DFT results

According to r2SCAN, Rh on Si's site in 3C-SiC (space group F-43m) (charge +1) has an isotropic on-site force constant of Rh of 20.0 eV/Å².

According to PBEsol, the point defect Rh_Si in diamond cubic elemental silicon (charge +1) (remark: from a small supercell, whose images affect the defect strongly) has an isotropic on-site force constant of Rh of 14.3 eV/Å².